We ran PBEsol on rhombohedral ordered Mg0.5Cd0.5Te in R-3m and found that its volumetric mass density is 6.132 g/cc, its average distance from each atom to its closest neighbor is 2.973 Å, its lattice parameter along the a axis is 4.216 Å, its c is 20.68 Å and its ⟨d_NN⟩ (Mg site, 6-fold coordination) is 2.963 Å. When AuGaCl4 in C2/m is calculated with PBE+D3(BJ), the volumetric mass density is 4.825 g/cc, the average distance from each atom to its closest neighbor is 2.440 Å, the lattice parameter along the a axis is 11.66 Å, the b-axis lattice constant is 3.555 Å, the c is 6.958 Å and the β angle of the conventional unit cell is 102.8 degrees. We ran r2SCAN on hexagonal HfNbB4 in P6/mmm and found that its volumetric mass density is 9.129 g/cc, its average distance from each atom to its closest neighbor is 2.026 Å, its lattice parameter along the a axis is 3.120 Å, its c is 6.786 Å and its ⟨d_NN⟩ (Hf site, 12-fold coordination) is 2.495 Å. When Cu3Au-type MnPd3 is calculated with PBEsol, the volumetric mass density is 10.83 g/cc, the average distance from each atom to its closest neighbor is 2.727 Å, the lattice parameter along the a axis is 3.857 Å and the ⟨d_NN⟩ (Pd site, 12-fold coordination) is 2.727 Å. We ran rev-vdW-DF2 on HfSnS3Se in P3m1 and found that its volumetric mass density is 5.639 g/cc, its average distance from each atom to its closest neighbor is 2.590 Å, its lattice parameter along the a axis is 3.680 Å, its c is 11.86 Å and its ⟨d_NN⟩ (Hf site, 6-fold coordination) is 2.610 Å. When hexagonal In2SbI in P-6m2 is calculated with rev-vdW-DF2, the volumetric mass density is 5.098 g/cc, the average distance from each atom to its closest neighbor is 3.003 Å, the lattice parameter along the a axis is 4.214 Å, the c is 20.27 Å and the average distance from the In site to its first coordination shell is 2.986 Å. We ran PBEsol on monoclinic ordered Sn0.5Si0.5O2 in C2 and found that its volumetric mass density is 3.272 g/cc, its average distance from each atom to its closest neighbor is 1.756 Å, its lattice parameter along the a axis is 9.039 Å, its b-axis lattice constant is 5.212 Å, its c is 9.087 Å and its β angle of the conventional unit cell is 91.70 degrees. We ran PBEsol on monoclinic Cu2P2Se7 in C2/m and found that its volumetric mass density is 4.906 g/cc, its average distance from each atom to its closest neighbor is 2.291 Å, its lattice parameter along the a axis is 9.997 Å, its b-axis lattice constant is 9.135 Å, its c is 6.374 Å and its β angle of the conventional unit cell is 120.4 degrees. We ran PBE on rhombohedral ordered Na0.25Li1.75O in R-3m and found that its volumetric mass density is 1.438 g/cc, its average distance from each atom to its closest neighbor is 1.840 Å, its lattice parameter along the a axis is 5.962 Å, its c is 15.25 Å and its ⟨d_NN⟩ (Na site, 2-fold coordination) is 2.161 Å. When hexagonal ordered KHgP0.5Sb0.5 in P-6m2 is calculated with PBEsol, the volumetric mass density is 5.673 g/cc, the average distance from each atom to its closest neighbor is 2.963 Å, the lattice parameter along the a axis is 4.623 Å, the c is 9.998 Å and the ⟨d_NN⟩ (P site, 3-fold coordination) is 2.669 Å. When rhombohedral CsMgCl3 in R-3m is calculated with PBEsol, the volumetric mass density is 3.266 g/cc, the average distance from each atom to its closest neighbor is 2.710 Å, the lattice parameter along the a axis is 7.191 Å, the c is 26.93 Å and the ⟨d_NN⟩ (Mg site, 6-fold coordination) is 2.494 Å. Experiment gives CsMgCl3 (hexagonal, CsNiCl3 type, P63/mmc) a density of 3.07 g/cm³ (single crystal, directly measured density). We ran PBE on cubic Mo3ZnN in Pm-3m and found that its volumetric mass density is 8.839 g/cc, its average distance from each atom to its closest neighbor is 2.221 Å, its lattice parameter along the a axis is 4.101 Å and its ⟨d_NN⟩ (Mo site, 2-fold coordination) is 2.051 Å.